Compound; Symmetry; Functional; Elastic stiffness C11 [GPa]; Elastic stiffness C12 [GPa]; Elastic stiffness C13 [GPa]; Elastic stiffness C33 [GPa]; Elastic stiffness C44 [GPa]
Fe1 Mo1 P2; P63/mmc, No. 194; r²SCAN; 315; 97.7; 126; 379; 175